Q: What does r2SCAN meta-GGA give for Ag substituting for Al at the Σ5 (310)[001] symmetric tilt grain boundary in θ-CuAl2 (GB solute coverage = 2.2 atoms nm⁻²) (remark: may include another fault beside the boundary)?
A: The nearest-neighbor Ag-Al distance (shortest) is 2.69 Å, the nearest-neighbor Ag-Cu distance (shortest) is 2.93 Å, the Bader partial charge on the Ag solute is -0.67 e and the additional expansion perpendicular to the boundary plane vs. the clean boundary is 0.01 Å.